DFT results

Within r²SCAN, the (1 0 0) facet of CsPbBr3 in #63 (8.9 Å thick film) is found to have a surface formation energy of 0.2 J/m^2.

The (001) surface of Au5Ag2 in C2/c (3.7 Å film) was studied in EAM (force field), where its surface formation energy equals 1.2 J/m^2.

The (10-10) facet of Y6Ga2Al in #189 (20.2 Å thick film) was studied in r²SCAN+SOC, where its surface formation energy equals 1.0 J/m^2.

The (1 1 0) facet of SrPtAs in #109 (13.6 Å thick film) was studied in GGA-PBEsol, where its surface formation energy equals 0.9 J/m^2.